{"formula": "ordered Sn0.5GeSi3.5C", "sg": "Cm, monoclinic", "xc": "PBEsol+D3(BJ)", "remark": "doubtful: it includes the strain energy of another functional's geometry", "energy of formation [eV/atom]": 0.27}
{"formula": "MoSeTe", "case": "sheet", "xc": "WC", "remark": "doubtful", "electron affinity [eV]": 3.86}
{"formula": "Pt7Au", "sg": "Fm-3m, cubic", "case": "neutral antisite gold on the platinum sublattice (next to 12 Pt), 32-atom supercell", "xc": "PW91", "density of states within about 0.4 eV of the Fermi level [states/eV per atom]": 1.214}
{"formula": "lithium nitride hydride (Li4NH)", "sg": "I41/a, tetragonal", "case": "(001)-oriented surface, film thickness 4.9 Å", "xc": "r2SCAN", "distance between the film's outermost nuclei [Å]": 4.137, "shortest distance between two atoms [Å]": 1.853}
{"formula": "alpha-hafnium", "case": "(10-10)-oriented surface, film thickness 13.7 Å", "xc": "PBE", "remark": "doubtful: it includes the strain energy of another functional's geometry", "surface energy [J/m2]": 1.88}
{"formula": "AuPdSn2", "sg": "P-3m1, trigonal", "case": "(11-20)-oriented surface, film thickness 4.2 Å", "xc": "PET-OMat-S (machine-learned potential)", "surface energy [J/m2]": 0.60}
{"formula": "TiNbRu4Al2", "sg": "R-3m, rhombohedral", "case": "(10-10)-oriented surface, film thickness 5.0 Å", "xc": "PBE", "work function [eV]": 4.19}
{"formula": "ZrTi2N3", "sg": "P-3m1, trigonal", "case": "(10-10)-oriented surface, film thickness 5.3 Å", "xc": "PBEsol", "density of states within about 0.2 eV of the Fermi level [states/eV per atom]": 0.552}